Calculated properties

Within harmonic transition-state theory on rev-vdW-DF2, the reaction Ta(CH3)3Cl2* + AlCl3* → Ta(CH3)3Cl* + AlCl4* on Al-terminated Al3Ta(110) (remark: this method missed its lab check on barriers; an adsorbed state has a lower form, perhaps behind a barrier; the barrier may be too low, as DFT didn't follow the whole path) is found to have a log10 of the forward rate constant in s⁻¹ at 200 °C, per site at unit coverages of 6.2, a log10 of the forward rate constant in s⁻¹ at 300 °C, per site at unit coverages of 7.1 and a log10 of the forward rate constant in s⁻¹ at 400 °C, per site at unit coverages of 7.7.